Computed values

Q: What does r2SCAN+SOC give for the V$_{4}$WRu(1 0 0) surface [No. 65] (film thickness 10.5 Å)?
A: The vacuum work function is 4.72 eV.

Task: estimate the r2SCAN result for a neutral sulfur vacancy (next to 3 Cr and 1 Ga) in Cr$_{4}$NiGaS$_{8}$ [No. 119] (simulation box of 28 atoms).
Answer: average outward displacement of the defect's nearest neighbors -0.105 Å and displacement d$_{max}$ of the most displaced host atom 0.554 Å